Simulation summary

PBE0-D3(BJ)//ωB97X-D3(BJ) gives the gas-phase dissociative ionization e⁻ + GeF4(PMe3) → GeF3(PMe3)⁺ (as loosely held pieces) + F + 2 e⁻ (remark: not checked against measurements) a 0 K thermochemical threshold energy of 10.38 eV.

ωB97M-V//ωB97X-D3(BJ) gives the gas-phase dissociative electron attachment e⁻ + ZrCl3(NHMe) → ZrCl2(NHMe) + Cl⁻ (remark: not checked against measurements) a 0 K thermochemical threshold energy of 1.40 eV.

r2SCAN-D4//ωB97X-D3(BJ) predicts that electron-impact ion-pair formation of Ca⁺ and H⁻ from gas-phase CaH (remark: not checked against measurements) has a 0 K thermochemical threshold energy of 7.20 eV.

PBE0-D3(BJ)//ωB97X-D3(BJ) gives the gas-phase dissociative ionization e⁻ + RuCpMe(CO) → RuCp(CO) + CH3⁺ + 2 e⁻ (remark: not checked against measurements) a 0 K thermochemical threshold energy of 12.43 eV.

CCSD(T)//ωB97X-D3(BJ) predicts that the gas-phase dissociative ionization e⁻ + CBr2I → CBrI + Br⁺ + 2 e⁻ (remark: not checked against measurements) has a 0 K thermochemical threshold energy of 13.97 eV.

ωB97M-V//ωB97X-D3(BJ) gives the gas-phase dissociative electron attachment e⁻ + SbCl2(OMe) → SbCl(OMe)⁻ + Cl (remark: not checked against measurements) a 0 K thermochemical threshold energy of 2.02 eV.

ωB97M-V//ωB97X-D3(BJ) predicts that the gas-phase dissociative electron attachment e⁻ + InBr3(SMe2) → InBr3⁻ + Me2S (remark: not checked against measurements) has a 0 K thermochemical threshold energy of -1.34 eV.

B2GP-PLYP-D3(BJ)//ωB97X-D3(BJ) gives the gas-phase ion-pair formation e⁻ + PFBr2 → PFBr⁺ + Br⁻ + e⁻ (remark: not checked against measurements) a 0 K thermochemical threshold energy of 8.06 eV.

CCSD(T)//ωB97X-D3(BJ) predicts that the reaction NiO(OH)(g) + e⁻ → NiO⁺(g) + OH⁻(g) + e⁻ (remark: not checked against measurements) has a 0 K thermochemical threshold energy of 10.71 eV.

ωB97M-V//ωB97X-D3(BJ) predicts that the gas-phase dissociative electron attachment e⁻ + AuMe(C2H4) → AuMe⁻ + C2H4 (remark: not checked against measurements) has a 0 K thermochemical threshold energy of 0.67 eV.

ωB97M-V//ωB97X-D3(BJ) gives the reaction SnH₃(NH₂)(g) + e⁻ → SnH₃⁺(g) + NH₂⁻(g) + e⁻ (remark: not checked against measurements) a 0 K thermochemical threshold energy of 10.01 eV.

ωB97M-V//ωB97X-D3(BJ) predicts that dissociative electron attachment to gas-phase TiCl₃(OH) producing TiCl₃⁻ and OH (remark: not checked against measurements; unsure, as CCSD(T) disagrees) has a 0 K thermochemical threshold energy of 2.01 eV.

CCSD(T)//ωB97X-D3(BJ) gives the gas-phase dissociative electron attachment e⁻ + AsH2(NHMe) → AsH(NHMe)⁻ + H (remark: not checked against measurements) a 0 K thermochemical threshold energy of 2.01 eV.

B2GP-PLYP-D3(BJ)//ωB97X-D3(BJ) gives the gas-phase dissociative ionization e⁻ + HfCp2Cl → HfCp2⁺ + Cl + 2 e⁻ (remark: not checked against measurements) a 0 K thermochemical threshold energy of 10.79 eV.

CCSD(T)//ωB97X-D3(BJ) gives the gas-phase dissociative ionization e⁻ + GaMe2(SiH3) → GaMe(SiH3) + CH3⁺ + 2 e⁻ (remark: not checked against measurements) a 0 K thermochemical threshold energy of 12.97 eV.

r2SCAN-D4//ωB97X-D3(BJ) predicts that dissociative ionization of gaseous GaCl₂(NH₂) to GaCl₂⁺ + NH₂ + 2e⁻ by electron impact (remark: not checked against measurements) has a 0 K thermochemical threshold energy of 11.73 eV.

r2SCAN-D4//ωB97X-D3(BJ) predicts that the gas-phase dissociative ionization e⁻ + CuCp(PH3) → Cu(PH3)⁺ + Cp + 2 e⁻ (remark: not checked against measurements) has a 0 K thermochemical threshold energy of 9.74 eV.

ωB97M-V//ωB97X-D3(BJ) predicts that the gas-phase dissociative electron attachment e⁻ + NMe3 → CH2NMe2⁻ + H (parent molecule: trimethylamine) (remark: not checked against measurements) has a 0 K thermochemical threshold energy of 4.19 eV.

ωB97M-V//ωB97X-D3(BJ) predicts that dissociative electron attachment to gas-phase Os(OH)₂ producing Os(OH)⁻ and OH (remark: not checked against measurements; a ground state's spin is unsure) has a 0 K thermochemical threshold energy of 3.28 eV.

ωB97M-V//ωB97X-D3(BJ) predicts that the gas-phase dissociative ionization e⁻ + InCl2(dmae) → InCl2 + dmae⁺ (rearranged) + 2 e⁻ (dmae: 2-dimethylaminoethoxo) (remark: not checked against measurements) has a 0 K thermochemical threshold energy of 8.87 eV.

r2SCAN-D4//ωB97X-D3(BJ) gives the electron-attachment-induced cleavage of vapor-phase SiI₄ into neutral SiI₃ and the atomic iodine anion (remark: not checked against measurements) a 0 K thermochemical threshold energy of -0.35 eV.

PBE0-D3(BJ)//ωB97X-D3(BJ) gives the gas-phase dissociative ionization e⁻ + NbO(OH)2 → NbO(OH) + OH⁺ + 2 e⁻ (remark: not checked against measurements) a 0 K thermochemical threshold energy of 18.15 eV.

ωB97M-V//ωB97X-D3(BJ) gives electron-impact ion-pair formation from gas-phase AlF(NH₂)₂ giving Al(NH₂)₂⁺ and F⁻ (remark: not checked against measurements) a 0 K thermochemical threshold energy of 10.09 eV.

PBE0-D3(BJ)//ωB97X-D3(BJ) gives the gas-phase dissociative electron attachment e⁻ + AlMe2(NH2) → AlMe2 + NH2⁻ (remark: not checked against measurements) a 0 K thermochemical threshold energy of 3.94 eV.

r2SCAN-D4//ωB97X-D3(BJ) gives the gas-phase dissociative ionization e⁻ + AlMe(OSiH3) → AlMe + SiH3O⁺ (rearranged) + 2 e⁻ (remark: not checked against measurements) a 0 K thermochemical threshold energy of 10.78 eV.

B2GP-PLYP-D3(BJ)//ωB97X-D3(BJ) gives the ionizing electron–Fe(CO)(NO)₂ collision producing Fe(CO)(NO) + NO⁺ + 2e in the gas phase (remark: not checked against measurements) a 0 K thermochemical threshold energy of 11.16 eV.

r2SCAN-D4//ωB97X-D3(BJ) gives the gas-phase dissociative electron attachment e⁻ + TeO(OH) → Te(OH) + O⁻ (remark: not checked against measurements) a 0 K thermochemical threshold energy of 2.54 eV.

PBE0-D3(BJ)//ωB97X-D3(BJ) predicts that the CrO(NH₂)₂ + O⁺ + 2e⁻ channel in the electron ionization of gas-phase CrO₂(NH₂)₂ (remark: not checked against measurements; the double hybrid and the other functionals disagree; a structure keeps a stray imaginary mode) has a 0 K thermochemical threshold energy of 18.22 eV.

r2SCAN-D4//ωB97X-D3(BJ) predicts that the gas-phase dissociative ionization e⁻ + Se(NH2)(NEtMe) → Se(NH2) + NEtMe⁺ (rearranged) + 2 e⁻ (remark: not checked against measurements) has a 0 K thermochemical threshold energy of 7.07 eV.

r2SCAN-D4//ωB97X-D3(BJ) predicts that the gas-phase dissociative ionization e⁻ + Zr(NHMe)(OMe)3 → Zr(OMe)3⁺ + NHMe + 2 e⁻ (remark: not checked against measurements) has a 0 K thermochemical threshold energy of 9.50 eV.

r2SCAN-D4//ωB97X-D3(BJ) gives the dissociative attachment process e + CoCl₃ → Cl + CoCl₂⁻ in the gas phase (remark: not checked against measurements) a 0 K thermochemical threshold energy of 0.01 eV.

B2GP-PLYP-D3(BJ)//ωB97X-D3(BJ) predicts that the gas-phase dissociative electron attachment e⁻ + Ta(CH2Ph)Cl4 → TaCl4⁻ + CH2Ph (remark: not checked against measurements; a ground state's spin is unsure; spin-contaminated) has a 0 K thermochemical threshold energy of 0.66 eV.